DFT results

Formula & Space group & Method & Volume [Å^3/atom] \\
\hline
Ti2W & P-3m1 & r²SCAN & 16.3 \\
monoclinic MgZn$_{3}$Ga & P2$_{1}$/m & r²SCAN & 16.8 \\
triclinic C$_{18}$H$_{36}$I$_{20}$N$_{4}$ & P$\bar{1}$ & r2SCAN+rVV10 & 17.0 \\
tetragonal EuBr$_{2}$ & P4/n & r2SCAN+rVV10 & 30.6 \\
monoclinic Sr$_{12}$Au$_{5}$N$_{2}$ & C2/m & r²SCAN & 33.8 \\
AuBr2Cl & P21/c & r2SCAN+rVV10 & 29.1 \\
hexagonal LaCo$_{3}$Ga$_{2}$ & P6/mmm & r²SCAN & 15.8 \\
orthorhombic CsRb$_{2}$CaCl$_{5}$ & Immm & r2SCAN+rVV10 & 34.2 \\
monoclinic K$_{3}$Ce$_{2}$HfSe$_{6}$ & C2/m & r2SCAN+rVV10 & 28.9 \\
Sc4RuGa3 & Pmm2 & r²SCAN & 19.0 \\
tetragonal Ca$_{2}$Pt$_{4}$GaSi$_{3}$ & P$\bar{4}$m2 & r²SCAN & 17.7 \\
monoclinic NH$_{4}$VP$_{2}$O$_{7}$ & P2$_{1}$/c & r2SCAN+U & 10.0 \\